DFT results

quaternary Heusler MnFeCoGe; r2SCAN; mean Bader atomic volume of manganese: 10.8 Å³; mean Bader atomic volume of iron: 11.3 Å³; mean Bader atomic volume of cobalt: 11.7 Å³; mean Bader atomic volume of germanium: 14.7 Å³
CaZr$_{4}$Pd$_{5}$ in #123; r2SCAN; mean Bader atomic volume of calcium: 14.9 Å³; mean Bader atomic volume of zirconium: 14.5 Å³; mean Bader atomic volume of palladium: 24.4 Å³
C13SbN2H11Br2 in Cm; r2SCAN+rVV10; mean Bader atomic volume of nitrogen: 13.1 Å³; mean Bader atomic volume of hydrogen: 6.6 Å³; mean Bader atomic volume of carbon: 10.7 Å³; mean Bader atomic volume of antimony: 21.9 Å³; mean Bader atomic volume of bromine: 41.2 Å³
CaPt$_{2}$Al$_{3}$ in #12; r2SCAN; mean Bader atomic volume of calcium: 14.5 Å³; mean Bader atomic volume of platinum: 37.6 Å³; mean Bader atomic volume of aluminum: 8.4 Å³
Fe$_{2}$Rh$_{4}$ZnAl in #123; r2SCAN; mean Bader atomic volume of iron: 10.1 Å³; mean Bader atomic volume of rhodium: 17.5 Å³; mean Bader atomic volume of zinc: 10.5 Å³; mean Bader atomic volume of aluminum: 5.3 Å³
Mg$_{3}$Rh$_{3}$Ga in #65; r2SCAN; mean Bader atomic volume of magnesium: 6.4 Å³; mean Bader atomic volume of rhodium: 26.1 Å³; mean Bader atomic volume of gallium: 16.0 Å³
Ti$_{3}$IrSe$_{6}$ in #148; r2SCAN; mean Bader atomic volume of titanium: 9.9 Å³; mean Bader atomic volume of iridium: 17.4 Å³; mean Bader atomic volume of selenium: 25.0 Å³
SrLa$_{2}$Rh$_{9}$ in #166; r2SCAN; mean Bader atomic volume of strontium: 16.4 Å³; mean Bader atomic volume of lanthanum: 19.9 Å³; mean Bader atomic volume of rhodium: 17.9 Å³